Calculations on Ga4B3Sb7 [R3m] with PET-OMat-S (machine-learned potential) yield a shear modulus (VRH average) of 33.71 GPa, a Young's modulus (Voigt–Reuss–Hill average) of 84.73 GPa, a stiffness matrix element C11 of 100.8 GPa, a stiffness matrix element C12 of 31.34 GPa, a stiffness matrix element C13 of 33.27 GPa and a stiffness matrix element C33 of 128.2 GPa.

With SevenNet-l3i5 (machine-learned potential), we obtain for Mg₂SnSiN₄ [C2] a shear modulus (VRH average) of 73.95 GPa, a Young's modulus (Voigt–Reuss–Hill average) of 188.8 GPa, a polycrystalline Poisson's ratio ν (Hill average) of 0.277, a polycrystalline longitudinal sound velocity of 7.579 km/s, a polycrystalline shear wave velocity of 4.210 km/s and a θ_D from the mean sound velocity of 601.4 K.

Calculations on wurtzite gallium(III) nitride with PBE yield a shear modulus (VRH average) of 104.5 GPa, a Young's modulus (Voigt–Reuss–Hill average) of 260.3 GPa, a stiffness matrix element C11 of 323.1 GPa, a stiffness matrix element C12 of 111.1 GPa and a stiffness matrix element C13 of 77.90 GPa. In experiments on it, the shear modulus is 118 GPa, the Young's modulus is 295 GPa (nanoindentation), the C11 is 390 GPa (wurtzite, single crystal, bulk), the C12 is 145 GPa (wurtzite, single crystal, bulk) and the C13 is 106 GPa (wurtzite).

With GFN1-xTB (tight binding), we obtain for Ga₃P₂As [Imm2] a shear modulus (VRH average) of 34.98 GPa, a Young's modulus (Voigt–Reuss–Hill average) of 88.97 GPa, a polycrystalline Poisson's ratio ν (Hill average) of 0.272, a Vickers hardness H_V from an empirical formula of 5.282 GPa, a polycrystalline longitudinal sound velocity of 5.168 km/s and a polycrystalline shear wave velocity of 2.894 km/s.

Calculations on Hg₄S₂SeTe [P3m1] with PBE yield a shear modulus (VRH average) of 13.10 GPa, a Young's modulus (Voigt–Reuss–Hill average) of 35.62 GPa, a stiffness matrix element C11 of 59.83 GPa, a stiffness matrix element C12 of 35.83 GPa, a stiffness matrix element C13 of 29.03 GPa and a stiffness matrix element C33 of 73.02 GPa.

Calculations on Ga₄Al₃Sb₇ [R3m] with PET-OMat-S (machine-learned potential) yield a shear modulus (VRH average) of 28.76 GPa, a Young's modulus (Voigt–Reuss–Hill average) of 71.69 GPa, a stiffness matrix element C11 of 90.40 GPa, a stiffness matrix element C12 of 28.20 GPa, a stiffness matrix element C13 of 22.70 GPa and a stiffness matrix element C33 of 96.14 GPa.

Calculations on TiPtSi [F-43m] (cell parameters taken from TiNiSi) with PBE yield a shear modulus (VRH average) of 81.44 GPa, a Young's modulus (Voigt–Reuss–Hill average) of 225.9 GPa, a stiffness matrix element C11 of 409.0 GPa, a stiffness matrix element C12 of 295.7 GPa and a stiffness matrix element C44 of 103.9 GPa.

With PET-OMat-S+D3(BJ) (machine-learned potential), we obtain for RuSe2 [Pnnm] a shear modulus (VRH average) of 80.71 GPa and a Young's modulus (Voigt–Reuss–Hill average) of 203.9 GPa.

Calculations on 2H-CuInO2 [P63/mmc] with r2SCAN yield a shear modulus (VRH average) of 39.62 GPa, a Young's modulus (Voigt–Reuss–Hill average) of 108.7 GPa, a stiffness matrix element C11 of 190.3 GPa, a stiffness matrix element C12 of 81.11 GPa and a stiffness matrix element C13 of 109.8 GPa.

Calculations on HfV₂TaN₄ [P3m1] with PET-OMAD-S (machine-learned potential) yield a shear modulus (VRH average) of 155.7 GPa, a Young's modulus (Voigt–Reuss–Hill average) of 397.0 GPa, a stiffness matrix element C11 of 516.1 GPa, a stiffness matrix element C12 of 178.9 GPa, a stiffness matrix element C13 of 174.8 GPa and a stiffness matrix element C33 of 559.0 GPa.

With MACE-MPA-0 (machine-learned potential), we obtain for ScPb₂NbO₆ [Amm2] a shear modulus (VRH average) of 44.27 GPa and a Young's modulus (Voigt–Reuss–Hill average) of 114.6 GPa.

Calculations on Cd2AsI [R-3m] with PET-MAD-S 1.6 (machine-learned potential) yield a shear modulus (VRH average) of 14.99 GPa, a Young's modulus (Voigt–Reuss–Hill average) of 40.37 GPa, a stiffness matrix element C11 of 71.42 GPa, a stiffness matrix element C12 of 34.53 GPa, a stiffness matrix element C13 of 26.91 GPa and a stiffness matrix element C33 of 75.78 GPa.